Crystal; Symmetry; Case; Functional; Result
calcium zinc arsenide (CaZn2As2); P4/nmm, #129; -; PBEsol; "R at 589 nm 49.28 %; real part of the complex refractive index at 589 nm 3.314; optical constant k at λ = 589 nm 2.744; optical constant k at λ = 193 nm 2.025"
ordered Cu3Si0.5Ge0.5; Pmm2, #25; uniaxial strain ε = -3% along [100]; PBEsol; "R at 589 nm 51.67 %; real part of the complex refractive index at 589 nm 3.052; optical constant k at λ = 589 nm 2.974; real part of the complex refractive index at 193 nm 1.401; optical constant k at λ = 193 nm 2.084"
SrP3; C2/m; at 3 GPa; MVS; "R at 589 nm 32.00 %; real part of the complex refractive index at 589 nm 3.518; optical constant k at λ = 589 nm 0.529; real part of the complex refractive index at 193 nm 2.093; optical constant k at λ = 193 nm 2.156"
calcium copper oxide (CaCu3O4); Pm-3n, #223; -; LAK; "R at 589 nm 23.19 %; real part of the complex refractive index at 589 nm 1.880; optical constant k at λ = 589 nm 1.223; real part of the complex refractive index at 193 nm 1.409; optical constant k at λ = 193 nm 1.114"
calcium ruthenium oxide (Ca2RuO4); I4/mmm, #139; -; HLE17; "R at 589 nm 9.596 %; real part of the complex refractive index at 589 nm 1.664; optical constant k at λ = 589 nm 0.516; real part of the complex refractive index at 193 nm 1.971; optical constant k at λ = 193 nm 1.842"
CdGeO3; R3c, #161; at the lattice parameters of ZnGeO3; HSE06+BSE; "R at 589 nm 11.55 %; real part of the complex refractive index at 589 nm 2.030"
Ti4RhCu intermetallic; Cmmm, #65; at the lattice parameters of Hf4RhCu; PBEsol; "R at 589 nm 60.84 %; real part of the complex refractive index at 589 nm 2.226; optical constant k at λ = 589 nm 3.511; real part of the complex refractive index at 193 nm 0.894; optical constant k at λ = 193 nm 1.740"
CrRh2Pb intermetallic; I4/mmm, #139; +1% equibiaxial strain in (001); PBEsol; "R at 589 nm 64.40 %; real part of the complex refractive index at 589 nm 3.522; optical constant k at λ = 589 nm 4.373; real part of the complex refractive index at 193 nm 1.624; optical constant k at λ = 193 nm 1.924"
LaY2RhPd2Al3; Amm2, #38; at the lattice parameters of LaY2RhPd2Sn3; r2SCAN; "R at 589 nm 49.95 %; real part of the complex refractive index at 589 nm 2.500; optical constant k at λ = 589 nm 2.780; real part of the complex refractive index at 193 nm 1.150; optical constant k at λ = 193 nm 1.639"
nickel gallium selenide (Ni3Ga2Se2); R-3m, #166; -; r2SCAN; "R at 589 nm 44.93 %; real part of the complex refractive index at 589 nm 3.093; optical constant k at λ = 589 nm 2.390; real part of the complex refractive index at 193 nm 1.629; optical constant k at λ = 193 nm 2.455"
Au5Al2 intermetallic; I4/mmm, #139; 2.5 GPa; PBEsol; "R at 589 nm 64.19 %; real part of the complex refractive index at 589 nm 1.777; optical constant k at λ = 589 nm 3.484; real part of the complex refractive index at 193 nm 1.517; optical constant k at λ = 193 nm 1.576"
WMo2Si2C5; P3m1; -; PBEsol; "R at 589 nm 38.05 %; real part of the complex refractive index at 589 nm 2.897; real part of the complex refractive index at 193 nm 1.949; optical constant k at λ = 193 nm 1.857"
Sc3As2Se; P-3m1, #164; uniaxial strain ε = +1.5% along [11-20]; PBEsol; "R at 589 nm 35.91 %; real part of the complex refractive index at 589 nm 3.288; optical constant k at λ = 589 nm 1.461; real part of the complex refractive index at 193 nm 1.820; optical constant k at λ = 193 nm 2.032"
InGaAl8As4Sb6; Pm; -; PBEsol; "R at 589 nm 40.32 %; real part of the complex refractive index at 589 nm 4.358; optical constant k at λ = 589 nm 0.709; real part of the complex refractive index at 193 nm 0.871; optical constant k at λ = 193 nm 2.274; onset energy of strong light absorption (abs. coeff. 10/μm) 1.956 eV"
calcium osmium bismuth oxide (Ca2OsBiO6); R-3, #148; -3% (0001) biaxial strain, out-of-plane dimension fixed; PBEsol; "R at 589 nm 20.02 %; real part of the complex refractive index at 589 nm 2.474; optical constant k at λ = 589 nm 0.553; real part of the complex refractive index at 193 nm 1.967; optical constant k at λ = 193 nm 1.244"
antiperovskite Sr3SnO; Pm-3m; -; AM05; "R at 589 nm 40.48 %; real part of the complex refractive index at 589 nm 3.401; optical constant k at λ = 589 nm 1.867; real part of the complex refractive index at 193 nm 0.871; optical constant k at λ = 193 nm 1.199"
Cr4AlGa; Cmmm; -; PBEsol; "R at 589 nm 57.24 %; real part of the complex refractive index at 589 nm 4.647; optical constant k at λ = 589 nm 3.403; real part of the complex refractive index at 193 nm 2.049; optical constant k at λ = 193 nm 2.384"
tin lead mercury selenide (Sn4PbHgSe6); C2/m, #12; -; TPSS; "R at 589 nm 58.68 %; real part of the complex refractive index at 589 nm 5.021; optical constant k at λ = 589 nm 3.515; real part of the complex refractive index at 193 nm 1.183; optical constant k at λ = 193 nm 1.469"
potassium barium platinum oxide (K2BaPtO4); I-4m2, #119; +1% equibiaxial strain in (001); PBEsol; "R at 589 nm 13.30 %; real part of the complex refractive index at 589 nm 1.363; optical constant k at λ = 589 nm 0.840; real part of the complex refractive index at 193 nm 2.388; optical constant k at λ = 193 nm 1.085"
G-phase MnAl12; -; -; PBEsol; "R at 589 nm 74.73 %; real part of the complex refractive index at 589 nm 4.375; optical constant k at λ = 589 nm 6.353; real part of the complex refractive index at 193 nm 0.329; optical constant k at λ = 193 nm 2.378"
MnIn12 intermetallic; Im-3, #204; 3 GPa; r2SCAN; "R at 589 nm 84.96 %; real part of the complex refractive index at 589 nm 1.627; optical constant k at λ = 589 nm 6.031; real part of the complex refractive index at 193 nm 0.223; optical constant k at λ = 193 nm 1.947"
tantalum gallium silicide (Ta6GaSi); P-6m2, #187; -; WC; "R at 589 nm 56.62 %; real part of the complex refractive index at 589 nm 3.627; optical constant k at λ = 589 nm 3.469; real part of the complex refractive index at 193 nm 1.818; optical constant k at λ = 193 nm 2.700"
calcium iron copper oxide (Ca2FeCuO4); Cmmm, #65; -; r2SCAN; "R at 589 nm 10.32 %; real part of the complex refractive index at 589 nm 1.854; optical constant k at λ = 589 nm 0.352; real part of the complex refractive index at 193 nm 1.723; optical constant k at λ = 193 nm 0.724"
1T-PdSe2; P-3m1, #164; uniaxial strain ε = -1% along [1-100]; r2SCAN; "R at 589 nm 63.67 %; real part of the complex refractive index at 589 nm 3.284; optical constant k at λ = 589 nm 4.219; real part of the complex refractive index at 193 nm 1.424; optical constant k at λ = 193 nm 0.673"
tungsten niobium aluminum nitride (W3NbAl2N2); P3m1, #156; -; r2SCAN; "R at 589 nm 47.94 %; real part of the complex refractive index at 589 nm 4.309; real part of the complex refractive index at 193 nm 2.233; optical constant k at λ = 193 nm 2.419"
iron titanium silicide (FeTi2Si2); C2/m, #12; -3% (001) biaxial strain, out-of-plane dimension fixed; r2SCAN; "R at 589 nm 54.03 %; real part of the complex refractive index at 589 nm 3.400; optical constant k at λ = 589 nm 3.198; real part of the complex refractive index at 193 nm 2.049; optical constant k at λ = 193 nm 2.047"
Sr2CuSb2O8; C2/m; -; r2SCAN; "R at 589 nm 11.76 %; real part of the complex refractive index at 589 nm 2.032; optical constant k at λ = 589 nm 0.134; real part of the complex refractive index at 193 nm 1.976; optical constant k at λ = 193 nm 0.468"
chromium nickel gallium carbide (Cr4NiGaC2); P-6m2, #187; uniaxial strain ε = -0.75% along [11-20]; PBEsol; "R at 589 nm 59.08 %; real part of the complex refractive index at 589 nm 3.383; optical constant k at λ = 589 nm 3.722; real part of the complex refractive index at 193 nm 1.665; optical constant k at λ = 193 nm 2.878"
Hf3IrAu2Al3 intermetallic; P-62m, #189; 12 GPa; SCAN+rVV10; "R at 589 nm 50.47 %; real part of the complex refractive index at 589 nm 3.350; optical constant k at λ = 589 nm 2.852; real part of the complex refractive index at 193 nm 1.944; optical constant k at λ = 193 nm 2.049"
Ba2Sc2Sn2O; I4/mmm; -; OFR2; "R at 589 nm 42.55 %; optical constant k at λ = 589 nm 2.202; real part of the complex refractive index at 193 nm 1.130; optical constant k at λ = 193 nm 1.687"
Hg2Zn3S4Te; R3m, #160; -; PBEsol; "R at 589 nm 26.45 %; real part of the complex refractive index at 589 nm 3.027; optical constant k at λ = 589 nm 0.494; real part of the complex refractive index at 193 nm 1.880; optical constant k at λ = 193 nm 1.877"
copper molybdenum oxide (CuMoO4); P2/c, #13; -; r2SCAN; "R at 589 nm 25.91 %; real part of the complex refractive index at 589 nm 3.042; optical constant k at λ = 589 nm 0.293; real part of the complex refractive index at 193 nm 1.812; optical constant k at λ = 193 nm 0.974"